First-principles data

Calculations on monoclinic SrTaF7 (P2_1/m, no. 11) with DFT-r2SCAN yield a mean Bader charge (Sr) of 1.78 e, a mean Bader charge (Ta) of 3.30 e and a mean Bader charge (F) of -0.73 e. With DFT-r2SCAN, we obtain for orthorhombic Mn5Pd6Zn (Immm, no. 71) a mean Bader charge (Mn) of 0.80 e, a mean Bader charge (Pd) of -0.72 e and a mean Bader charge (Zn) of 0.35 e. Calculations on orthorhombic RbSH·H2O (Cmc2_1, no. 36) with r2SCAN+rVV10 yield a mean Bader charge (Rb) of 0.86 e, a mean Bader charge (O) of -1.28 e, a mean Bader charge (H) of 0.35 e and a mean Bader charge (S) of -0.65 e. With DFT-r2SCAN, we obtain for orthorhombic Ca3Ni2As3 (Cmcm, no. 63) a mean Bader charge (Ca) of 1.37 e, a mean Bader charge (Ni) of -0.28 e and a mean Bader charge (As) of -1.18 e. Calculations on monoclinic Rb4AuHCl2 (P2/m, no. 10) with r2SCAN+rVV10 yield a mean Bader charge (Rb) of 0.82 e, a mean Bader charge (Au) of -0.78 e, a mean Bader charge (H) of -0.78 e and a mean Bader charge (Cl) of -0.85 e. Calculations on tetragonal Th3Ga2 (P4/mbm, no. 127) with DFT-r2SCAN yield a mean Bader charge (Th) of 0.92 e and a mean Bader charge (Ga) of -1.38 e. Calculations on triclinic Ag4Hg3Sn2Se9 (P1, no. 1) with r2SCAN+rVV10 yield a mean Bader charge (Ag) of 0.33 e, a mean Bader charge (Hg) of 0.40 e, a mean Bader charge (Sn) of 1.25 e and a mean Bader charge (Se) of -0.56 e. Calculations on Rh3Zn2Ge2 (R-3m) with DFT-r2SCAN yield a mean Bader charge (Rh) of -0.57 e, a mean Bader charge (Zn) of 0.44 e and a mean Bader charge (Ge) of 0.41 e. Calculations on Ac2Pa2O7 (Fd-3m) with DFT-r2SCAN yield a mean Bader charge (Ac) of 2.27 e, a mean Bader charge (Pa) of 2.55 e and a mean Bader charge (O) of -1.37 e. With DFT-r2SCAN, we obtain for tetragonal Na2EuP4O12 (P4/nbm, no. 125) a mean Bader charge (Na) of 0.90 e, a mean Bader charge (Eu) of 1.70 e, a mean Bader charge (P) of 3.86 e and a mean Bader charge (O) of -1.58 e. With DFT-r2SCAN, we obtain for orthorhombic VFe14Ga (Cmmm, no. 65) a mean Bader charge (V) of 0.84 e, a mean Bader charge (Fe) of -0.05 e and a mean Bader charge (Ga) of -0.21 e. Calculations on Zr4AuZn5 (C2/m) with DFT-r2SCAN yield a mean Bader charge (Zr) of 1.23 e, a mean Bader charge (Au) of -1.26 e and a mean Bader charge (Zn) of -0.74 e. With DFT-r2SCAN, we obtain for Y2Mn3Si5 (Cm) a mean Bader charge (Y) of 1.66 e, a mean Bader charge (Mn) of -0.02 e and a mean Bader charge (Si) of -0.65 e. Calculations on rhombohedral Mg2InTaO6 (R3, no. 146) with DFT-r2SCAN yield a mean Bader charge (Mg) of 1.76 e, a mean Bader charge (In) of 1.98 e, a mean Bader charge (Ta) of 3.02 e and a mean Bader charge (O) of -1.42 e. Calculations on rhombohedral Mn2RhN (R-3m, no. 166) with DFT-r2SCAN yield a mean Bader charge (Mn) of 1.11 e, a mean Bader charge (Rh) of -0.69 e and a mean Bader charge (N) of -1.53 e. With DFT-r2SCAN, we obtain for rhombohedral LaCu2Zn (R-3m, no. 166) a mean Bader charge (La) of 1.36 e, a mean Bader charge (Cu) of -0.59 e and a mean Bader charge (Zn) of -0.17 e.